Si: the Si(001) surface with 1 B, 2 Cl and 2 H added, structure 90ea03 / PBEsol / E_rel (start = 0) -0.30 eV